Computed values

| compound | space group | system | functional | remark | result |
|---|---|---|---|---|---|
| ReKCsBr$_{6}$ | #216 | - | PBEsol+SOC | not the ground state | directionally averaged hole effective mass (harmonic mean) 2.728 mₑ; maximum site-projected spin moment 2.162 μB; magnitude of the largest atomic orbital magnetic moment 0.022 μB |
| C$_{4}$H$_{12}$Ag$_{2}$N$_{4}$O$_{8}$Pt | #14 | 2 GPa | rVV10 | doubtful | directionally averaged hole effective mass (harmonic mean) 0.841 mₑ |
| Ni$_{4}$SrBa$_{3}$O$_{8}$ | #44 | -1% [001] uniaxial strain | r2SCAN | doubtful | directionally averaged hole effective mass (harmonic mean) 1.358 mₑ |
| K$_{2}$TeF$_{2}$Cl$_{4}$ | #139 | - | r2SCAN | doubtful | directionally averaged hole effective mass (harmonic mean) 1.601 mₑ |